First-principles data

We ran derived from HSE06, and from the study of self-trapping (r2SCAN+rVV10, with the carrier's self-interaction removed), with any spin-orbit correction on HN3Si2 in Cmc21, No. 36 and found that its calculated separation of the self-trapped hole level from the CBM (any SOC correction included in the gap) is 5.67 eV.
When a substitutional Al impurity at the Si site (AlSi) in O4SiZn2-IV is calculated with the study of a defect in DD-RSH-CAM (with r2SCAN's lattice and size correction), the DD-RSH-CAM donor ionization energy is 4.98 eV, the defect acceptor level above the VBM (DD-RSH-CAM) is 2.84 eV and the deepest defect level from the nearest band edge (DD-RSH-CAM) is 2.84 eV.
When CdLu2O4(111) in Fd-3m, No. 227 is calculated with r²SCAN, the surface formation energy is 1.47 J/m^2.
When LaO6Tl3(10-3) in P21/m, No. 11 is calculated with r²SCAN, the surface formation energy is 0.79 J/m^2.